AgIn12Bi6 (R-3), (0001) surface, 9.2 Å film by HSE06 (remark: doubtful: it includes the strain energy of another functional's geometry) -> γ_surf 0.33 J/m²
RuRhCo (P3m1), Pd substituting for Rh, 1 in 9 by PET-OMat-S (machine-learned potential) -> substitution energy 0.25 eV
Ba5Bi2O2 (#12) by LDA -> atomic volume 32.4 Å³ per atom
In2Ga4AlSb7 (#44), neutral indium antisite on the antimony site (next to 1 Al and 3 Ga), 28-atom supercell by r²SCAN -> average displacement of first-nearest-neighbor atoms away from the defect site -0.015 Å, maximum atomic displacement in the host lattice 0.106 Å
Sn5Ge4Si7 (#6), neutral tin vacancy (next to 1 Ge, 2 Si and 1 Sn), 32-atom simulation cell, with respect to the elemental phases by WC (remark: doubtful: it includes the strain energy of another functional's geometry) -> formation energy E_f 0.63 eV
Ir3In7 (Im-3m), neutral In interstitial, 40-atom cell, Ir-rich by OFR2 (remark: doubtful: it includes the strain energy of another functional's geometry) -> formation energy E_f 1.86 eV
Mg2CdZnS4 (#121), antimony incorporated on the cadmium sublattice, site fraction 1/5 by r²SCAN -> substitution energy 3.26 eV
Pt3TeSe5, antimony incorporated on the tellurium sublattice in a sheet, site fraction 1/4 by vdW-DF3-opt2 (remark: doubtful) -> work function Φ 5.70 eV
Y2PTe(11-20) slab (#194), 4.1 Å thick by LDA -> near-Fermi-level density of states (DOS, window half-width ≈ 0.2 eV) 0.570 states/eV per atom
CoPS (#31), neutral cobalt antisite on the sulfur site, 24-atom supercell by r²SCAN -> calculated HOMO-LUMO gap 0.000 eV
D0a NbPt3 by MS-B86bl -> calculated E_gap 0.00 eV
Sc2Rh5ZnB2 (#127) by r²SCAN -> cell length a 9.270 Å, lattice parameter c 3.042 Å
K3TeH (#221) by DD-RSH-CAM -> calculated largest gap near EF 4.859 eV, calculated HOMO-LUMO gap 4.859 eV
Pb2HfZrO6 (R-3) by LDA -> directional harmonic mean hole mass ⟨1/mh*⟩⁻¹ 0.707 m0
BaIrRh2In4 (#166) by PBEsol -> atomic volume 22.0 Å³ per atom
Mg2Zn2Al (P4/mbm), (100) surface, 6.6 Å film by N12 -> work function Φ 3.48 eV
Co8P8Te5Se3 (#1) by r²SCAN -> average electron effective mass 1.30 m0
TaFe2Al (P4/mmm), neutral Ta-on-Al antisite, 32-atom cell by r²SCAN -> average displacement of first-nearest-neighbor atoms away from the defect site -0.001 Å, maximum atomic displacement in the host lattice 0.069 Å
SnTeS4 (#12), isolated sheet, 1-layer-thick film by LDA -> valence band maximum below the vacuum level 6.02 eV
Sr5As3 (#193), silicon incorporated on the arsenic sublattice, site fraction 1/12 by r2SCAN+D3(BJ)-ATM -> near-Fermi-level density of states (DOS, window half-width ≈ 0.4 eV) 0.242 states/eV per atom
Ag3CuAl2(110) slab (#99), 10.7 Å thick by r²SCAN -> calculated E_gap 0.00 eV
V2Co2RhPt (#6) by MACE-MPA-0 (machine-learned potential) -> enthalpy of mixing ΔH_mix from the Cmmm end members V2Rh3Pt and V2Co3Pt -4.090 meV per atom
TiCu2Ga (Fm-3m), (110) surface, 6.3 Å film by HSE03 -> calculated E_gap 0.00 eV
Ge2AlTaO6 (#146), isolated sheet, 1-layer-thick film by mTASK -> valence band maximum below the vacuum level 6.35 eV